DFT results

When substitutional gallium on the mercury site in Cu2HgSiSTe3 (No. 8) (1 out of 4) is calculated with r²SCAN+SOC (remark: doubtful: it includes the strain energy of another functional's geometry), the substitutional energy is 0.25 eV.
We ran DFT (PBEsol) on substitutional silicon on the indium site (next to 11 Ag and 1 In) in Ag13In3 (No. 38) (1 out of 6) and found that its substitutional energy is 0.80 eV.
When substitutional selenium on the oxygen site (site 1 of 3) in HfAsO4F (No. 12) (1 out of 16) is calculated with MACE-MPA-0 (machine-learned potential), the substitutional energy is 3.23 eV.
We ran MACE-MPA-0 (machine-learned potential) on substitutional tungsten on the cobalt site in Mn2CoAl (No. 216) (1 out of 8) and found that its substitutional energy is 1.18 eV.
When In substituting for Mg in CaMg2Ir (Cmcm) (1 in 16) is calculated with rMS-RPBEl (remark: doubtful: it includes the strain energy of another functional's geometry), the substitutional energy is -0.40 eV.
When Au substituting for Rh in CaRh2P2 (I4/mmm) (1 in 10) is calculated with DFT (PBEsol), the substitutional energy is 1.89 eV.
When Cu substituting for Co in RbCoCl3 (P63/mmc) (1 in 6) is calculated with MACE-MPA-0 (machine-learned potential), the substitutional energy is 0.33 eV.
When substitutional strontium on the calcium site (8-fold site) in Ca4IrO6 (No. 167) (1 out of 16) is calculated with PET-OMat-S+D3(BJ) (machine-learned potential), the substitutional energy is 0.23 eV.
When substitutional cadmium on the indium site in SrIr2In2 (No. 139) (1 out of 10) is calculated with OFR2 (remark: doubtful: it includes the strain energy of another functional's geometry), the substitutional energy is 0.59 eV.
When substitutional gallium on the indium site (14-fold site) in Ca4MgIn3 (No. 166) (1 out of 12) is calculated with rMS-RPBEl (remark: doubtful: it includes the strain energy of another functional's geometry), the substitutional energy is 0.35 eV.
We ran r2SCAN meta-GGA on Au substituting for Ir (site 2 of 4) in La3Ir8In (Cm) (1 in 24) and found that its substitutional energy is -0.26 eV.
We ran DFT-LDA on Cd substituting for Ga in zinc-blende GaN (F-43m) (1 in 16) (remark: doubtful: it includes the strain energy of another functional's geometry) and found that its substitutional energy is 3.74 eV.
We ran r2SCAN meta-GGA on substitutional silver on the aluminum site in delafossite CuAlO2 (No. 166) (1 out of 16) and found that its substitutional energy is 9.05 eV.
We ran optB86b-vdW on substitutional tantalum on the ytterbium site in C14 YbOs2 (1 out of 12) (remark: doubtful: it includes the strain energy of another functional's geometry) and found that its substitutional energy is 0.45 eV.
We ran r2SCAN meta-GGA on substitutional zinc on the silicon site in TaMn2Si (No. 225) (1 out of 8) and found that its substitutional energy is 1.62 eV.
When substitutional antimony on the selenium site (site 1 of 5) in ordered Mg0.4Cd0.6Se (No. 8) (1 out of 15) is calculated with PET-OMat-S (machine-learned potential), the substitutional energy is 2.27 eV.
We ran WC on substitutional beryllium on the boron site in InAl2BP4 (No. 38) (1 out of 4) (remark: doubtful: it includes the strain energy of another functional's geometry) and found that its substitutional energy is -1.24 eV.
We ran HSE06 hybrid DFT on substitutional chlorine on the selenium site (site 1 of 2) in Cd2HgSeTe2 (No. 156) (1 out of 6) (remark: doubtful: it includes the strain energy of another functional's geometry) and found that its substitutional energy is 0.62 eV.
When substitutional molybdenum on the titanium site in TiCu2Al4 (No. 160) (1 out of 4) is calculated with HSE06 hybrid DFT, the substitutional energy is -0.03 eV.
We ran rev-vdW-DF2 on substitutional barium on the strontium site in Sr2Ag4ZnSn3 (No. 21) (1 out of 6) (remark: doubtful: it includes the strain energy of another functional's geometry) and found that its substitutional energy is -0.20 eV.
When Fe substituting for Pt (13-fold site) in Mg5Pt6Al (Immm) (1 in 12) is calculated with HSE06 hybrid DFT (remark: doubtful: it includes the strain energy of another functional's geometry), the substitutional energy is 2.24 eV.
We ran PET-MAD-S 1.6 (machine-learned potential) on substitutional gold on the zinc site (site 5 of 5) in CdZn5Se4Te2 (No. 8) (1 out of 15) and found that its substitutional energy is 2.09 eV.
We ran DFT (PBEsol) on substitutional sodium on the barium site in BaCoSO (No. 11) (1 out of 8) (remark: doubtful) and found that its substitutional energy is 2.42 eV.
We ran HSE06+D3(BJ) on substitutional chlorine on the sulfur site (site 4 of 4) in V2TaMoS8 (No. 187) (1 out of 24) and found that its substitutional energy is -0.48 eV.
We ran HSE06 hybrid DFT on N substituting for O in BaB2GeO6 (R-3) (1 in 24) and found that its substitutional energy is 4.89 eV.
When Au substituting for Ti in TiS (P63/mmc) (1 in 18) is calculated with mBEEF (remark: doubtful: it includes the strain energy of another functional's geometry), the substitutional energy is 3.93 eV.
When substitutional nickel on the rhodium site in RhAuSn2 (No. 164) (1 out of 9) is calculated with r2SCAN meta-GGA, the substitutional energy is 0.60 eV.
When V substituting for Ti (next to 1 Rh and 12 Ti) in Ti5Rh (P4/mmm) (1 in 20) is calculated with r2SCAN meta-GGA, the substitutional energy is 0.16 eV.
When substitutional ruthenium on the iron site in FeNiGa2 (No. 123) (1 out of 8) is calculated with MACE-MPA-0 (machine-learned potential) (remark: doubtful: it relaxed to a cell whose proportions differ from the given one's by over 8%), the substitutional energy is -0.51 eV.
We ran HSE06 hybrid DFT on substitutional nickel on the silicon site in Hf5Si3 (No. 193) (1 out of 12) (remark: doubtful: it includes the strain energy of another functional's geometry) and found that its substitutional energy is 1.79 eV.
When substitutional hafnium on the magnesium site in ringwoodite (Mg2SiO4) (1 out of 8) is calculated with r2SCAN meta-GGA, the substitutional energy is 3.34 eV.
When substitutional mercury on the aluminum site (site 2 of 3) in In4Al3P3As4 (No. 8) (1 out of 9) is calculated with DFT-LDA (remark: doubtful: it includes the strain energy of another functional's geometry), the substitutional energy is 1.76 eV.